r2SCAN meta-GGA predicts that the oxygen vacancy complexed with hydrogen in the vicinity of the interface of amorphous Al₂O₃ with bixbyite-type In₂O₃(001) (1.9 Å into the a-Al₂O₃ from interface 1) (remark: one site in one model; includes a wider rearrangement of the stack; a lower structure may be missing; the passivant doesn't stay bonded at the defect; its depth differs with its charge; not checked against measurements) has a binding energy (positive if bound) relative to interstitial H 4.9 Å into the amorphous Al2O3 (Fermi level at the VBM of bixbyite In2O3) of 0.97 eV and a binding energy (positive if bound) relative to interstitial H 4.9 Å into the amorphous Al2O3 (Fermi level at the CBM of bixbyite In2O3) of 0.97 eV.